Calculated properties

spinel Mg2VO4, substitutional Nb on the Mg site (Nb_{Mg}), 1/8 substitution; PBEsol; ΔE_sub 1.97 eV
Ga8Se5S3 [P3m1], substitutional Sn on the Ga site (Sn_{Ga}) (site 2 of 8), 1/24 substitution; r2SCAN+D3(BJ); a 3.716 angstrom; unit cell dimension c 31.73 angstrom; mean distance between the dopant and its 4 nearest neighbours 2.638 angstrom; change in cell volume per atom 1.288 %